Simulation summary

When an O atom (bonded to 1 In and 3 Zn; 3.58 Å from the defect) at an O vacancy holding two H (charge +2; as one H on metal and a hydroxyl; the missing O was bonded to 1 In, 1 Ga and 2 Zn; nearest metals Ga at 1.9 Å, Zn at 2.1 Å, Zn at 2.5 Å, In at 2.6 Å and Ga at 3.5 Å) in InGaZnO4 (amorphous, quench rate = 3 K/ps) is calculated with LAK on r2SCAN geometries (remark: such values missed their lab check; a learned potential made the glass; includes a lasting rearrangement of the glass), the ¹⁷O quadrupole coupling C_Q (eQV_zz/h) is -1.02 MHz.
We ran r2SCAN with semicore states on an O atom (bonded to 1 In and 2 Zn at 1.92 to 2.04 Å) in amorphous phase of In-Ga-Zn-O with 1:3:6 cation stoichiometry (pristine, quenched model 4) (remark: such values missed their lab check; a learned potential made the glass) and found that its ¹⁷O quadrupole coupling C_Q (eQV_zz/h) is 3.70 MHz.
We ran r²SCAN on an O atom (bonded to 1 In, 1 Ga and 1 Zn at 1.82 to 2.08 Å) in amorphous phase of In-Ga-Zn-O with 1:3:2 cation stoichiometry (pristine, quenched model 5) (remark: such values missed their lab check; a learned potential made the glass) and found that its ¹⁷O quadrupole coupling C_Q (eQV_zz/h) is 5.56 MHz and its EFG asymmetry parameter η is 0.44.
We ran LAK on r2SCAN geometries on an O atom (bonded to 1 Ga and 3 Zn; 2.33 Å from the defect) at interstitial H (charge -1; as H on metal; nearest metals In at 1.8 Å, Zn at 1.9 Å, Zn at 1.9 Å, Zn at 2.3 Å and Ga at 3.2 Å) in amorphous phase of In-Ga-Zn-O with 2:1:1 cation stoichiometry (remark: such values missed their lab check; a learned potential made the glass; usually not the lowest form at this charge) and found that its ¹⁷O quadrupole coupling C_Q (eQV_zz/h) is 3.40 MHz.
When an O atom (bonded to 1 In, 1 Ga and 2 Zn at 1.84 to 2.33 Å) in amorphous phase of In-Ga-Zn-O with 2:1:2 cation stoichiometry (pristine, quenched model 4) is calculated with r2SCAN with semicore states (remark: such values missed their lab check; a learned potential made the glass), the ¹⁷O quadrupole coupling C_Q (eQV_zz/h) is -3.90 MHz.
We ran LAK on r2SCAN geometries on an O atom (bonded to 4 In at 2.12 to 2.26 Å) in amorphous phase of In-Ga-Zn-O with 10:1:1 cation stoichiometry (pristine, quenched model 4) (remark: such values missed their lab check; a learned potential made the glass) and found that its ¹⁷O quadrupole coupling C_Q (eQV_zz/h) is 1.36 MHz.
When an O atom (bonded to 1 Ga and 3 Zn at 1.86 to 2.09 Å) in amorphous phase of In-Ga-Zn-O with 1:1:4 cation stoichiometry (pristine, quenched model 1) is calculated with LAK on r2SCAN geometries (remark: such values missed their lab check; a learned potential made the glass), the ¹⁷O quadrupole coupling C_Q (eQV_zz/h) is 1.99 MHz.
When an O atom (bonded to 4 In; 3.65 Å from the defect) at an O vacancy (charge +2; the missing O was bonded to 1 In, 2 Ga and 1 Zn; nearest metals Zn at 2.0 Å, In at 2.1 Å, Ga at 2.2 Å, Ga at 2.3 Å and In at 3.7 Å) in amorphous phase of In-Ga-Zn-O with 3:1:2 cation stoichiometry is calculated with r²SCAN (remark: such values missed their lab check; a learned potential made the glass; includes a lasting rearrangement of the glass), the ¹⁷O quadrupole coupling C_Q (eQV_zz/h) is -2.91 MHz and the EFG asymmetry parameter η is 0.52.